- gaseous MoBr2(CO)3⁺, doublet, cation of: dibromotricarbonylmolybdenum: ωB97X-D3(BJ) smallest C-Mo-C angle 93 degrees, largest C-Mo-C angle 174 degrees